Sn2SiGeO8 [Imm2] / DFT (PBEsol) / volume: 10.4 Å³ per atom
orthorhombic TiW2NbO8 [Pmmm, no. 47], +1% uniaxial strain along [010] / DFT (r2SCAN) / longest distance from W to its first shell of neighbours: 2.053 Å / mean transverse strain: -0.227 %
TiWC [P3m1] / DFT (PBE) / lattice constant a: 3.008 Å / lattice constant c: 4.834 Å / density: 10.68 g/cm³ / mean distance to the nearest neighbour: 2.122 Å
rhombohedral Pb3CdS4 [R-3m, no. 166] / DFT (LDA) / volume: 23.7 Å³ per atom
tetragonal NiCu [I41/amd, no. 141], +2.25% biaxial strain in the (001) plane / WC / density of states at the Fermi level: 1.047 states/eV per atom / mean Fermi velocity: 1.911 10⁵ m/s
WMoS4, sheet, on the lattice of WMoSe4 / HSE06@PBE / calculated smallest direct gap: 1.822 eV
tetragonal MgGa2GeN4 [I-4, no. 82], -1.5% biaxial strain in the (110) plane / DFT (PBEsol) / static dielectric constant: 9.7
tetragonal Ba5Mn2SbO10 [I4/mmm, no. 139] / DFT (r2SCAN) / magnetic moment: 0.40 μB per atom